1. Pb2SnSiAs4 in I-4: DFT-PBEsol (remark: doubtful: it relaxed to a cell whose proportions differ from the given one's by over 8%) lowest zone-center optical phonon frequency (negative if imaginary) 17.64 cm^-1
2. MoSi2-type Ti2Pd in I4/mmm: DFT-r2SCAN basal-plane resistivity scaling figure of merit (ρ0λ) 10.23 10⁻¹⁶ Ω m², ρλ product along [001] 14.21 10⁻¹⁶ Ω m²
3. Al4GaN3O3 in Pmm2: DFT-r2SCAN V/N 11.5 Å^3/atom
4. PbZn3SeTe3 in Pmm2, lattice fixed to that of PbCd3SeTe3: DD-r²SCANH theoretical minimum direct band gap 2.273 eV
5. CsZnInCl6 in P312: DFT-r2SCAN formation enthalpy -1.61 eV/atom
6. RhAu2Zn4 in I4/mmm: DFT-PBEsol density of states within about 0.2 eV of the Fermi energy 0.286 states/eV per atom, GH 52.05 GPa, Young's modulus E in the Hill approximation 138.7 GPa, c11 237.4 GPa, c12 62.46 GPa, c13 113.1 GPa
7. HfIr7 in Fm-3m: DFT-PBEsol bulk modulus K 344 GPa
8. CaMg2P2O8 in P-3: DD-r²SCANH theoretical minimum direct band gap 9.273 eV
9. Cd2HgZn2S5 in R3m: Stillinger-Weber (force field) c44 28.60 GPa, Voigt-Reuss-Hill Poisson ratio ν_VRH 0.306, polycrystalline longitudinal sound velocity 4.873 km/s, polycrystalline transverse sound velocity 2.576 km/s, θD from elastic constants 302.7 K
10. Cs2PbClBr5 in I4mm: DFT-PBEsol c33 16.47 GPa, c44 7.30 GPa, Voigt-Reuss-Hill Poisson ratio ν_VRH 0.279, polycrystalline longitudinal sound velocity 1.990 km/s, polycrystalline transverse sound velocity 1.102 km/s, θD from elastic constants 111.6 K
11. Al3P2Sb in Imm2: DFT-PBEsol (remark: without LO-TO splitting) top zone-centre optical mode 430 cm^-1
12. Li2MgZnH6 in R3, at 12 GPa: N12 ε(0) 11.6
13. ScCd2 in P6/mmm, lattice fixed to that of ScZn2: DFT-PBEsol density of states within about 0.2 eV of the Fermi energy 0.708 states/eV per atom, average vF 4.589 10⁵ m/s
14. CsYSSe in R3m: PET-OMAD-S (machine-learned potential) c44 23.99 GPa, Voigt-Reuss-Hill Poisson ratio ν_VRH 0.244, polycrystalline longitudinal sound velocity 3.991 km/s, polycrystalline transverse sound velocity 2.324 km/s, θD from elastic constants 248.4 K
15. LaAuZn2 in R3m: DFT-PBEsol electron-phonon resistivity at 300 K 68.3 uOhm cm
16. InGeAlTe3 in P3m1: DFT-PBEsol lowest zone-center optical phonon frequency (negative if imaginary) 57.19 cm^-1, phonon-limited in-plane resistivity ρab at 300 K 76.68 uOhm cm, ρc (phonon-limited, 300 K) 53.93 uOhm cm, electron-phonon coupling parameter 0.510, mean free path le of conduction electrons at 300 K 6.208 nm